First-principles data

## Sr4PdPt3As4 in C2
rSCAN results
remark: doubtful: it includes the strain energy of another functional's geometry
ΔE_mix vs. I41md SrPtAs and I41md SrPdAs: -1.650 meV atom⁻¹